DFT results

Task: estimate the DFT-r2SCAN result for PtPdHgIn (Pmmm, orthorhombic) (remark: doubtful).
Answer: cell parameter a 3.707 Å, unit cell dimension b 4.330 Å and cell parameter along the c axis 4.395 Å

Task: estimate the PET-OMAD-S (machine-learned potential) result for IrPt2Ge4 (C2/m, monoclinic).
Answer: bulk modulus 143 GPa